First-principles data

| compound | symmetry | method | shear modulus G [GPa] | elastic modulus [GPa] | Poisson coefficient | mass density [g/cm^3] | incompressibility K [GPa] | universal elastic anisotropy index |
|---|---|---|---|---|---|---|---|---|
| Al$_{2}$Zn$_{3}$Sr$_{3}$ | Cmcm, no. 63 | r²SCAN | 23.1 | 57.1 | 0.24 | 4.10 | 35.8 | 0.21 |
| In$_{2}$Ir$_{4}$Mg$_{2}$B | I4/mmm, no. 139 | r²SCAN | 65.9 | 175 | 0.33 | 12.8 | 169 | 0.88 |